Simulation summary

compound	symmetry	method	result
K4Hg2PoSe	No. 166	r2SCAN+rVV10	ρ_calc 5.31 g/cm3; energy relative to competing phases 20 meV atom⁻¹; energy of cohesion 2.16 eV atom⁻¹
Lu6Os6Ga16Si	No. 160	r²SCAN	ρ_calc 10.99 g/cm3; energy relative to competing phases 63 meV atom⁻¹; energy of cohesion 4.79 eV atom⁻¹; DOS at E_F 0.38 per eV per atom